Computed values

| Formula | Space group | Case | Functional | Remark | Result |
|---|---|---|---|---|---|
| hexagonal Ag1 Cu1 Ga2 O4 | P-6m2 | -3.6% biaxial strain in the (0001) plane | PET-OMat-S (machine-learned potential) | - | atomic volume 11.3 Å³ per atom |
| orthorhombic Al1 Ga1 S2 Te1 | Cmc2_1 | - | DFT-LDA | - | orientationally averaged effective hole mass (harmonic average) 0.363 m_e |
| orthorhombic As1 P1 Rh3 | I2_12_12_1 | - | optPBE-vdW | - | DOS near E_F (about ±0.4 eV) 0.583 states/eV per atom |
| cubic Cu4 In1 Sr1 | F-43m | on the lattice of CaCu4In | GGA-PBEsol | - | bulk resistivity at room temperature 14.7 μΩ-cm |
| orthorhombic Bi1 In1 O4 | Cmmm | - | HSE | - | atomic volume 13.2 Å³ per atom |
| Pd3PtAg2S6 | P-3m1 | - | r²SCAN | doubtful | orientationally averaged effective hole mass (harmonic average) 0.848 m_e |
| monoclinic Hf2 S6 Zr1 | Cm | +1% uniaxial strain along [100] | r2SCAN0 | - | atomic volume 22.7 Å³ per atom |
| orthorhombic Cl1 H2 Hg1 N1 | Pmma | +1% uniaxial strain along [010] | GW (G0W0 from HSE06) | - | calculated minimum direct energy gap 5.263 eV |
| rhombohedral Cs1 K3 O6 Pb4 | R3 | - | GW (G0W0 from r2SCAN) | - | calculated band gap 2.80 eV |
| Mg4Mn4Sn2SiGe | Imm2 | - | r²SCAN | - | density 4.729 g/cm^3; average distance from each atom to its closest neighbor 2.668 Å; lattice parameter a 5.844 Å; b lattice parameter 5.920 Å; c-axis lattice parameter 13.30 Å; average distance from Si to its 4 nearest neighbors 2.524 Å |
| Cd4SSe3 | Pmn21 | at 1.5 GPa | r²SCAN | - | atomic volume 27.2 Å³ per atom |
| orthorhombic Be2 Hg1 S1 Se2 | Cmc2_1 | - | GGA-PBEsol | - | lowest zone-center optical phonon frequency (negative if imaginary) 42.51 cm-1; average electronic part of the relative permittivity 7.377; static refractive index n(0) averaged over directions 2.716 |
| V2Ag | Fmmm | - | HSE12s | without LO-TO splitting | highest optical phonon frequency at Γ 321 cm-1 |
| VAl | Cm | - | PBEsol+DMFT | - | largest lasting magnetic moment of any d shell in the paramagnetic regime 0.370 μ_B; max. instantaneous d moment 1.963 μ_B; quasiparticle mass renormalisation 1.345 |
| tetragonal B1 Na1 O4 Ti1 | I-4 | - | DD-r2SCANH | - | calculated band gap 7.49 eV |
| trigonal Al2 Ga1 N4 Sc1 | P3m1 | - | GGA-PBEsol | - | average electron effective mass 0.94 m_e |
| tetragonal Ca1 Cl4 Pb1 | P4/mmm | - | r²SCAN | - | formation energy per atom -2.04 eV atom⁻¹ |
| Na2ThSnS4 | P2/m | - | GGA-PBEsol | - | shear sound speed (polycrystalline) 2.285 km/s; θ_D from the mean sound velocity 262.2 K |
| tetragonal Ba1 Cu1 Mg1 | P4/nmm | on the lattice of BaMgAu | GGA-PBEsol | - | lowest zone-center optical phonon frequency (negative if imaginary) 51.05 cm-1 |
| Sb2Se2Te | R3m | -2.4% uniaxial strain along [1-100] | LC-ωPBE | - | calculated band gap 4.50 eV |
| tetragonal Ga5 Ir1 La1 | P4/mmm | on the lattice of LaCoGa5 | HSE | without LO-TO splitting | highest optical phonon frequency at Γ 248 cm-1 |
| YTlSnI6 | P312 | - | BLYP | - | G_Hill 3.84 GPa; E_Hill 10.26 GPa; elastic stiffness constant C11 19.59 GPa; elastic stiffness constant C12 11.20 GPa; elastic stiffness constant C13 6.79 GPa |
| HfAuIn | Cmcm | - | PET-MAD-S 1.6 (machine-learned potential) | - | lowest zone-center optical phonon frequency (negative if imaginary) 51.86 cm-1 |
| monoclinic Au2 Ba1 P2 | P2_1/m | - | HSE03+SOC | - | DOS near E_F (about ±0.2 eV) 0.392 states/eV per atom |
| hexagonal La1 P1 Pt1 | P-6m2 | - | GGA-PBEsol | - | ρ_0λ averaged over transport directions 27.99 10⁻¹⁶ Ω m²; ab-plane ρ × λ 28.82 10⁻¹⁶ Ω m²; c-axis resistivity–mean free path product 26.46 10⁻¹⁶ Ω m²; isotropic Poisson ratio (VRH) 0.329; polycrystalline longitudinal sound velocity 4.399 km/s; shear sound speed (polycrystalline) 2.222 km/s |
| tetragonal Al1 Mn1 Os1 | P4/nmm | - | PET-OMat-S (machine-learned potential) | without LO-TO splitting | highest optical phonon frequency at Γ 362 cm-1 |
| tetragonal Al2 W1 Zn1 | I-4m2 | +1% biaxial strain in the (001) plane | PET-OMat-S (machine-learned potential) | - | strain energy E_s 2.880 meV atom⁻¹; ⟨σ_∥⟩ (tension positive) 3.023 GPa |
| hexagonal C2 N2 Nb1 Zr3 | P-6m2 | - | r2SCAN-L | - | formation energy per atom -1.28 eV atom⁻¹ |
| Sc2MoZn5 | I4mm | - | PET-OMat-S (machine-learned potential) | - | elastic stiffness constant C44 64.31 GPa; isotropic Poisson ratio (VRH) 0.333 |
| cubic Sn1 Zn2 | Fm-3m | - | MS-B86bl | - | DOS near E_F (about ±0.2 eV) 0.267 states/eV per atom; avg. Fermi velocity v_F 11.48 10⁵ m/s |
| Co2Zn2Ge | P-3m1 | -2.4% uniaxial strain along [11-20], other dimensions held | MACE-MPA-0 (machine-learned potential) | - | lowest zone-center optical phonon frequency (negative if imaginary) 123.6 cm-1 |
| TaTiW2 | Fm-3m | - | PET-OMAD-S (machine-learned potential) | - | G_Hill 41.95 GPa; E_Hill 117.8 GPa; elastic stiffness constant C11 261.2 GPa; elastic stiffness constant C12 178.2 GPa; elastic stiffness constant C44 42.23 GPa; isotropic Poisson ratio (VRH) 0.405 |